Computed values

With transition-state theory on r2SCAN+rVV10, we obtain for the reaction Si-C + H2 → Si-H + H-C of one molecule with one Si-C bond in amorphous SiBCN containing 8 atomic percent hydrogen (modeled as Si$_{28}$B$_{24}$N$_{54}$C$_8$H$_{10}$) (for one representative 1.9 Å Si–C bond, attacked Si coordinated by 2 N and 2 C, leaving C by 2 B and 2 Si, at 95°, 115° and 130° to the breaking bond) (remark: not checked against measurements; the glass is a bond-switching model; other bonds change too; this glass's gap and easiest reactions may be those of defects; no tunnelling or back reaction) a log10 of the rate constant in s⁻¹ (once the molecule is beside the bond, 400 °C) of 7.2, a log10 of the rate per bond in s⁻¹ (in equilibrium with the gas at 1 bar, 400 °C) of -16.6, a log10 of the rate constant in s⁻¹ (once the molecule is beside the bond, 900 °C) of 9.7 and a log10 of the rate per bond in s⁻¹ (in equilibrium with the gas at 1 bar, 900 °C) of -6.9.